First-principles data

Q: What does SOGGA give for the (101) surface of Au4Cu intermetallic in #139 (film thickness 5.7 Å)?
A: The workfunction is 5.07 eV.

Q: What does DFT-r2SCAN give for keithconnite (Pd20Te7)?
A: The a-axis lattice constant is 11.94 angstrom and the unit cell dimension c is 11.28 angstrom.
Experiment gives it a = 11.797, c = 11.172 Å (rhombohedral, Pd20Sb7 type).

Q: What does HSE06+D3(BJ) give for a 2D sheet of Hf3VSe6Te2 in #6 (number of layers: 2)?
A: The workfunction is 5.95 eV.

Q: What does DFT-PBEsol give for Ti3AuAl2 intermetallic in #65?
A: The computed electronic band gap is 0.00 eV.

Q: What does HISS give for the (101) surface of manganese iron fluoride MnFe2F8 in #121 (film thickness 13.0 Å) (remark: not the ground state)?
A: The maximum local spin moment is 4.490 Bohr magnetons.

Task: estimate the DFT-PBEsol result for Sr2Pd2Ag intermetallic in #127.
Answer: C44 28.48 GPa, Poisson's ratio (Voigt–Reuss–Hill average) 0.350, polycrystalline longitudinal elastic wave velocity v_l 3.392 km/s, transverse acoustic velocity v_T in polycrystalline form 1.628 km/s and Θ_D (elastic) 189.8 K

Q: What does DFT (LDA) give for U3Bi4 intermetallic in #220?
A: The DOS near E_F (about ±0.4 eV) is 2.965 states/eV per atom, the spin polarisation in the vicinity of the Fermi level is 81.91 % and the maximum local spin moment is 1.912 Bohr magnetons.
Experimentally, it has an ordered moment of 2.31 μB (Th3P4 type, for U, U5-6 sites, net moment along [001]).

Q: What does MACE-MPA-0 (machine-learned potential) give for Ti4Ga5Sn intermetallic in #83?
A: The K_0 is 100 GPa.

Task: estimate the DFT-HSE06 result for ordered Mg0.5Hg0.5S (010) in #26 (film thickness 7.0 Å).
Answer: E_surf 0.20 J m-2

Q: What does DFT (LDA) give for V_Hg^{×} in cadmium mercury zinc sulfide CdHgZn2S4 in #82 (supercell of 32 atoms) (remark: doubtful: the moment doesn't fit the electron count, so bands are partly filled on this k-mesh)?
A: The net spin magnetization integrated over the cell is 1.03 Bohr magnetons and the maximum local spin moment is 0.124 Bohr magnetons.

Q: What does r2SCAN+rVV10 give for a 2D sheet of titanium tin platinum selenide TiSnPtSe6 in #149 (1 ML)?
A: The cleavage energy E_cl is 0.28 J m-2.

Task: estimate the PBEsol+D3(BJ) result for a neutral Sb-on-As antisite (site 1 of 2) in Ga7PAs2Sb4 in Imm2 (28-atom cell).
Answer: computed max. energy gap near E_F 0.214 eV and computed energy gap between occupied and unoccupied states 0.214 eV

Q: What does WC give for the (10-10) surface of Sc6Zr2Ag in P-62m (21.8 Å film)?
A: The computed electronic band gap is 0.00 eV.

Task: estimate the DFT-PBEsol result for Nb_Gd in M-type GdTaO4 in #15 (substituted fraction x = 1/4) (remark: doubtful).
Answer: net spin magnetization integrated over the cell 22.88 Bohr magnetons and maximum local spin moment 6.860 Bohr magnetons

Q: What does HSE03 give for Pt_Ir (next to 4 Ir and 4 Ni) in La2Ir5Ni5 intermetallic in #47 (substituted fraction x = 1/10)?
A: The DOS near E_F (about ±0.4 eV) is 0.612 states/eV per atom.

Task: estimate the DFT-r2SCAN result for B1 GaP.
Answer: DOS near E_F (about ±0.2 eV) 0.512 states/eV per atom and mean Fermi speed 8.159 10⁵ m/s